Task: estimate the EV93 result for intermetallic TaFePt2 [I4/mmm, tetragonal].
Answer: density of electronic states g(E) within roughly 0.4 eV on either side of the Fermi level 0.576 states/eV per atom, spin polarisation in the vicinity of the Fermi level -48.20 % and largest single-site spin moment (m_max) 2.565 μB

Task: estimate the HSE06 result for oxygen-site fluorine (FO) (site 3 of 3) in calcium copper oxide Ca3Cu2O5 [Immm, orthorhombic] (F doping level: 20%) (remark: doubtful).
Answer: density of electronic states g(E) within roughly 0.4 eV on either side of the Fermi level 0.068 states/eV per atom

Task: estimate the HSE06 result for a neutral missing copper atom (VCu) (site 2 of 3) in intermetallic YZr2Cu9 [R-3m, rhombohedral] (periodic cell with 36 atoms).
Answer: density of electronic states g(E) within roughly 0.4 eV on either side of the Fermi level 0.553 states/eV per atom

Task: estimate the GGA-PBEsol result for CrPt4 [C2/m].
Answer: density of electronic states g(E) within roughly 0.4 eV on either side of the Fermi level 1.199 states/eV per atom and largest single-site spin moment (m_max) 2.241 μB